DFT results

formula & system & functional & remark & number of broken back bonds in the cell \\
\hline
CoSi$_{2}$(111) with an Si-Co-Si surface trilayer, originally bare, with an adsorbed I density of 0.9 atoms nm⁻² & periodic surface cell, 1.10 nm² in area & r2SCAN+rVV10 & - & 0 \\
N-covered Rh(111) at a coverage of 4.0 N atoms/nm², starting from the clean surface & periodic surface cell, 0.75 nm² in area & r2SCAN+rVV10 & its electronic state is in doubt; r2SCAN+rVV10's magnetism here may be an artefact & 0 \\
α-quartz SiO2(10-10) with 7.6 vicinal silanols per nm², after adsorbing 0.8 HCl per nm² & periodic surface cell, 1.31 nm² in area & r2SCAN+rVV10 & - & 0 \\
ZrN(100), starting from the clean surface, with 1.2 N per nm² each exchanged for 3 F & periodic surface cell, 0.84 nm² in area & r2SCAN+rVV10 & - & 0 \\
initially bare tetragonal SrTiO3(001), SrO-ended, after replacing 5.0 O per nm² by 2 Cl each & 1.21 nm² cell & r2SCAN+rVV10 & a rebuilt layer, which a real surface needn't reach & 14 \\
initially bare monoclinic WO3(001), after replacing 2.8 O per nm² by 2 F each & 1.08 nm² cell & r2SCAN+rVV10 & - & 0 \\
initially bare bixbyite Y2O3(111), after replacing 6.2 O per nm² by 2 Br each & 1.94 nm² cell & r2SCAN+rVV10 & a rebuilt layer, which a real surface needn't reach & 5 \\
amorphous Si$_{2}$N$_{2}$O with NH$_{2}$ (1.7 nm⁻²), OH (3.4 nm⁻²) and NH (3.4 nm⁻²), after adsorption of HF at 6.8 nm⁻² & periodic surface cell, 1.18 nm² in area & r2SCAN+rVV10 & a rebuilt layer, which a real surface needn't reach; one patch of a glass that a learned potential made; the starting surface has a lower form & 12 \\
N-covered Nb(110) at a coverage of 6.5 N atoms/nm², starting from the clean surface & periodic surface cell, 0.92 nm² in area & r2SCAN+rVV10 & a rebuilt layer, which a real surface needn't reach & 2 \\
initially bare diamond(100), with symmetric dimers (2×1), after adsorbing 7.9 O per nm² & 1.01 nm² cell & r2SCAN+rVV10 & a rebuilt layer, which a real surface needn't reach; r2SCAN+rVV10's magnetism here may be an artefact & 6 \\
restructured hexagonal La$_{2}$O$_{3}$(0001) surface, hydroxylated with OH groups, onto which 3.3 HCl per nm² have been adsorbed & periodic surface cell, 1.20 nm² in area & r2SCAN+rVV10 & a rebuilt layer, which a real surface needn't reach & 14 \\
hydroxylated rutile SnO$_{2}$(110) slab (OH_t = 4.7 nm⁻², OH_b = 4.7 nm⁻²) after OH→Br exchange of 4.7 nm⁻² & periodic surface cell, 1.29 nm² in area & r2SCAN+rVV10 & sensitive to the slab's thickness & 0 \\